Simulation summary

ZnSnCl6, sheet; r2SCAN; electron affinity χ: 4.64 eV